{"compound": "acetylacetone (enol) adsorbed on bare amorphous Al2O3", "system": "coverage 0.90 per nm², reacted: split into C5H7O2 (on Al) and H (on O), 1 O-H bond opened", "method": "rev-vdW-DF2//r2SCAN+rVV10", "remark": "not checked against measurements; one small patch, and a learned potential made the glass; other products may be lower", "reactive adsorption energy from the gas (negative if exothermic) [eV]": -2.81}
{"compound": "hydroxylated β-Ga₂O₃(010) (5.8 terminal OH/nm², 5.8 bridging OH/nm²)", "system": "F atom (in F5W; bonded to W; accepting an H bond from O; one of 4 alike) of the adsorbed product of the step O-H* + WF6 → O-WF5* + HF, coverage 0.73 per nm²", "method": "PBEsol ΔSCF on r2SCAN+rVV10 geometries", "remark": "its lab check passed, but had no case like this; the product may have lower forms", "F 1s binding energy (referenced to the vacuum level of the adsorbate-free surface, calibrated to one measured line) [eV]": 690.92}
{"compound": "indium gallium oxide (amorphous, 2 In per 1 Ga)", "system": "In atom (bonded to 6 O; 3.35 Å from the defect) at an O vacancy (charge 0; the missing O was bonded to 3 In; nearest metals In at 1.7 Å, In at 2.0 Å, In at 2.2 Å, In at 3.2 Å and In at 3.3 Å)", "method": "r2SCAN meta-GGA", "remark": "not checked against measurements; a learned potential made the glass; with the core hole its sign may differ", "ΔE_B(In 1s, initial state) with respect to the pristine-film In average [eV]": 0.39, "initial-state In 1s core-level binding energy shift relative to the same atom in the defect-free structure [eV]": 0.14}
{"compound": "zinc-blende gallium arsenide", "space_group": "F4̄3m, cubic", "system": "C-for-As substitution complexed with a vacant As site, net spin 1 μB at charge +1 and 0 μB at charge 0", "method": "r2SCAN meta-GGA", "remark": "one charge is never the lowest (negative U); one charge would lose its carrier to a band; such energies were too low in their lab check", "vertical optical emission energy, conduction band to defect, charge +1 before capture [eV]": 0.45, "vertical photoionisation energy for hole release from charge state +1 [eV]": 0.50}
{"compound": "amorphous mixed oxide of indium, gallium and zinc in the atomic proportions 5:1:3", "system": "O atom (bonded to 2 In and 2 Zn; 3.85 Å from the defect) at an O vacancy holding two H (charge +2; as one H on metal and a hydroxyl; the missing O was bonded to 2 In and 2 Zn; nearest metals In at 1.9 Å, Zn at 2.1 Å, Zn at 2.2 Å, In at 2.6 Å and Zn at 3.7 Å)", "method": "HSE06 on r2SCAN geometries", "remark": "such values missed their lab check; a learned potential made the glass", "¹⁷O QCC (C_Q) [MHz]": -2.13}
{"compound": "an O vacancy holding one H in amorphous In-Al oxide (In:Al = 2:1)", "system": "Fermi level at the conduction band minimum, against ½O2 and ½H2", "method": "HSE06 (relaxed in HSE06)", "remark": "a learned potential made the glass; not checked against measurements; some of its traps are shallow in r2SCAN, and may ionise in a larger cell; at some sites another trap is over 1 eV lower", "standard deviation of the formation energy over sites, charge state -1 [eV]": 0.76}
{"compound": "Ir(111) with one fcc-bound O atom per four top-layer Ir atoms (2×2 periodicity)", "system": "surface Ir atom (bonded to 9 Ir, and to Co of the adsorbate; 1.2 Å below the adsorbate-free surface's top heavy atom) beside intact adsorbed CoCp(CO)2, coverage 0.98 per nm²", "method": "PBEsol ΔSCF on r2SCAN+rVV10 geometries", "remark": "its lab check passed, but had no case like this; at best metastable, as a reacted form is lower; a bond of the surface opens", "Ir 4f7/2 core-level binding energy (CLBE, Fermi-level reference, aligned to one measured peak) [eV]": 60.32, "Ir 4f7/2 core-level shift with respect to the substrate line [eV]": -0.49}
{"compound": "monoclinic GaAl₇N₈", "space_group": "Cm, monoclinic", "system": "Li interstitial, an ordered alloy, in the growth that favours it most, with chemical potentials relative to the elements of -0.55 eV for Li", "method": "r2SCAN with HSE06 band edges", "remark": "a lower state may be missing; not checked against measurements", "defect formation energy of the +1 charge state for E_F at the valence band edge [eV]": -0.94, "defect formation energy of the -1 charge state for E_F at the valence band edge [eV]": 9.65, "defect formation enthalpy with the Fermi energy at midgap [eV]": 1.68}
{"compound": "one Ni interstitial in organosilicate glass (SiCOH) with one CH3 per Si", "system": "charge +1, mean over cells' lowest sites", "method": "r2SCAN meta-GGA", "remark": "this method missed its lab check; the glass is a bond-switching model", "distance between Ni and the closest atom [Å]": 1.95}
{"compound": "amorphous Nb2O5", "system": "reaction Nb-O + H2 → Nb-H + H-O of one molecule with one Nb-O bond, at one 1.89 Å bond picked as typical, with the attacked Nb bonded to 7 O, and the leaving O to 2 Nb at an angle of 139° to the bond", "method": "r2SCAN+rVV10", "remark": "a learned potential made the glass", "calculated band gap E_g at Γ of the pristine host (no molecule present) [eV]": 3.07, "calculated E_g(Γ) of the cell in the reactant complex [eV]": 3.07}
{"compound": "the gas-phase abstraction Ru(CH2CHCHCH2)(PhEt) + Br → Ru(cyclo[C(CHCH3)CHCHCHCHCH])(CH2CHCHCH2) + HBr", "system": "PhEt: ethylbenzene", "method": "ωB97X-D3(BJ)", "length of the reacting C–H bond in the first reactant [Å]": 1.10, "MBO of the reacting C–H bond in reactant 1": 0.94, "Hirshfeld charge of Ru in the first reactant [e]": 0.32, "C Hirshfeld charge (reaction site, first reactant) [e]": -0.07}
{"compound": "w-aluminum nitride", "system": "O-for-N substitution complexed with an O-for-N substitution, charge +1, spin 1/2, about Cs symmetry, nucleus: Al with 3 N at 1.88 to 1.91 Å and 1 O at 1.98 Å, 2.96 Å from the atom with the most spin, mean of 2 alike", "method": "PBEsol on HSE06 geometries", "remark": "this charge is never the stable one; the isotropic part lacks core polarization", "isotropic hyperfine parameter a for ²⁷Al [MHz]": 41.8, "²⁷Al anisotropic hyperfine constant b (A∥ = a + 2b) [MHz]": 6.77}